Calculated properties

At the r²SCAN level, a film of Y₀.₉Al₀.₁O₁.₅ on GaN (remark: a learned potential made the glass) shows an insulator density of 4.790 g/cm³ and an insulator's optical permittivity of 3.676. According to r2SCAN+rVV10 with HSE06 band edges, cubic CaS (100)/orthorhombic Ta₃N₅ (001) has a valence offset (film less substrate) of -0.32 eV and a conduction offset (film less substrate) of 0.84 eV.